DFT results

| compound | space group | case | functional | remark | defect formation energy [eV] |
|---|---|---|---|---|---|
| Cd4Hg2STe5 | P3m1 | neutral V(Cd) center (site 4 of 4), 36-atom host supercell, chemical potentials taken from the elemental phases | WC | doubtful: it includes the strain energy of another functional's geometry | 2.97 |
| W2B | I4/mcm | neutral H(i) center, in the tungsten-rich limit, using a cell of 24 atoms | MACE-MPA-0 (machine-learned potential) | - | 0.52 |
| TaNb3 | Fm-3m | neutral H(i) center, in the tantalum-rich limit, using a cell of 32 atoms | DFT (PBE) | - | -0.40 |
| Cd4S2SeTe | R3m | neutral Cd vacancy (next to 1 S and 3 Se), 32-atom cell, from the pure elements | WC | doubtful: it includes the strain energy of another functional's geometry | 2.80 |
| HfZrSe4 | P-3m1 | neutral V(Zr) center, 24-atom host supercell, chemical potentials taken from the elemental phases | PBE+D3(BJ) | - | 7.27 |
| WMoGe2Si2 | Amm2 | neutral W(Mo) center, 36-atom host supercell, chemical potentials taken from the elemental phases | MACE-MPA-0 (machine-learned potential) | - | 0.52 |
| LaNi2P2 | I4/mmm | neutral V(P) center, 25-atom host supercell, chemical potentials taken from the elemental phases | MACE-MPA-0 (machine-learned potential) | - | 2.32 |
| W3MoSe8 | Pmm2 | neutral V(W) center (site 2 of 3), 24-atom host supercell, chemical potentials taken from the elemental phases | vdW-DF-C09 | doubtful: it includes the strain energy of another functional's geometry | 4.68 |
| rutile SnO2 | - | neutral Li(i) center, in the tin-rich limit, using a cell of 24 atoms | DFT (PBE) | doubtful: it includes the strain energy of another functional's geometry | -0.66 |
| Zr5CN4 | C2/m | neutral V(Zr) center (next to 6 N), 30-atom host supercell, chemical potentials taken from the elemental phases | r2SCAN meta-GGA | - | 2.94 |
| In2NP | R3m | neutral P(In) center (next to 1 N), 28-atom host supercell, chemical potentials taken from the elemental phases | DFT (PBEsol) | - | -0.44 |
| GeSi4C5 | Cm | neutral C vacancy (site 3 of 5), 30-atom cell, from the pure elements | DFT (PBE) | - | 4.22 |
| Hf3TiS4Se4 | P3m1 | neutral S(Se) center (site 1 of 4), 48-atom host supercell, chemical potentials taken from the elemental phases | MACE-MPA-0+D3(BJ) (machine-learned potential) | - | -0.52 |
| Ga4AsSb3 | R3m | neutral V(As) center, 32-atom host supercell, chemical potentials taken from the elemental phases | DFT (PBEsol) | - | 2.46 |
| Al3As2Sb | P3m1 | neutral Al-on-Sb antisite, 24-atom cell, from the pure elements | r2SCAN meta-GGA | doubtful: it includes the strain energy of another functional's geometry | 2.20 |
| ScInN2 | R-3m | neutral V(Sc) center, biaxial ε_∥ = +2% in (0001) ({111} in cubic indices), 28 atoms/cell, μ_i from the pure elements | DFT (PBEsol) | doubtful: it includes the strain energy of another functional's geometry | 8.84 |